Calculated properties

1. HfSe5 [Cmcm, #63]: r²SCAN+rVV10 absorption of a small sphere in water (400 to 700 nm) 18 μm²/μm³, absorption of a small sphere in water (700 to 1350 nm) 3.3 μm²/μm³
2. AuSr [Pnma, #62]: r²SCAN absorption of a small sphere in water (400 to 700 nm) 37 μm²/μm³, absorption of a small sphere in water (700 to 1350 nm) 6.5 μm²/μm³
3. NiCaO3 [I4/mcm, #140]: r²SCAN+U absorption of a small sphere in water (400 to 700 nm) 32 μm²/μm³, absorption of a small sphere in water (700 to 1350 nm) 17 μm²/μm³
4. Ca3Pb [Pm-3m]: r²SCAN absorption of a small sphere in water (400 to 700 nm) 17 μm²/μm³, absorption of a small sphere in water (700 to 1350 nm) 3.1 μm²/μm³